DFT results

## CoSn2 [I4/mcm], Hf substituting for Co, 1 in 8
PBEsol results
substitution energy: 0.20 eV

## Y8Sb3PTe4 [R-3m], Bi substituting for Sb, 1 in 6
r2SCAN results
substitution energy: 0.70 eV

## Ga$_2$AlN$_3$ [P31m], Sn$_{Ga}$ defect (site 1 of 2), 1 of 12 replaced
PBEsol+D3(BJ) results
remark: doubtful: it includes the strain energy of another functional's geometry
substitution energy: 2.83 eV

## MgSc$_5$Zn$_4$ [P4/mmm], Zr$_{Sc}$ defect (site 3 of 3), 1 of 20 replaced
r2SCAN results
substitution energy: 0.34 eV

## Ta$_4$Mo$_2$RuCo [R$\bar{3}$m], Ti$_{Mo}$ defect, 1 of 8 replaced
PBEsol results
substitution energy: 0.57 eV

## K2Sn2S5 [C2/c], Se substituting for S (site 1 of 3), 1 in 20
r2SCAN+rVV10 results
remark: doubtful: it includes the strain energy of another functional's geometry
substitution energy: 0.16 eV

## Ca$_2$Zn$_2$In [P4/mbm], Sn$_{In}$ defect, 1 of 6 replaced
r2SCAN+SOC results
remark: doubtful: it includes the strain energy of another functional's geometry
substitution energy: -0.21 eV

## Ca2SnO4 (calcium orthostannate) [Pbam], rhenium-for-tin substitution, 1 of 4 replaced
LDA results
remark: doubtful: it includes the strain energy of another functional's geometry
substitution energy: 1.69 eV

## PtS [P42/m], Hf substituting for Pt (site 1 of 3), 1 in 16
r2SCAN results
remark: doubtful
substitution energy: -1.49 eV

## MoSi2-type Au$_2$Al, Cd$_{Al}$ defect, 1 of 16 replaced
r2SCAN results
substitution energy: 0.73 eV

## Bi2Si3O9 [P63/m], Se substituting for Bi, 1 in 4
MACE-MPA-0 (machine-learned potential) results
substitution energy: 3.24 eV

## MnFe3Se4 [P-42m], Te substituting for Se, 1 in 16
PET-OMat-S (machine-learned potential) results
substitution energy: 0.61 eV